Q: What does HSE06 give for KMnCl3 (Pm-3m) (-3% biaxial strain in the (111) plane)?
A: The mean atomic volume is 24.7 A^3/atom.

Q: What does r2SCAN give for rhombohedral CsBiSSe (R3m, no. 160) (-0.8% isotropic strain within the (0001) plane)?
A: The mean atomic volume is 32.1 A^3/atom.

Task: estimate the r2SCAN result for Hg3S2Se (P63mc).
Answer: calculated bandgap energy 0.00 eV

Q: What does PBEsol+SOC give for tetragonal Mo2Ag2CoAl3 (P4mm, no. 99)?
A: The net magnetic moment μ is 0.26 Bohr magnetons per atom.

Task: estimate the AM05 result for Sr2In6Si (P-3m1) (remark: doubtful: it includes the strain energy of another functional's geometry).
Answer: formation enthalpy -0.29 eV per atom

Task: estimate the HSE06 result for orthorhombic Ru3RhAl4 (Cmmm, no. 65) (remark: doubtful: it includes the strain energy of another functional's geometry).
Answer: formation enthalpy -1.01 eV per atom

Q: What does r2SCAN give for Y3Sc2In2N7 (I4/mmm)?
A: The mean atomic volume is 13.3 A^3/atom.

Task: estimate the HSE06 result for orthorhombic C5H12Cl2N2Pd (P212121, no. 19) (4.5 GPa).
Answer: calculated bandgap energy 3.72 eV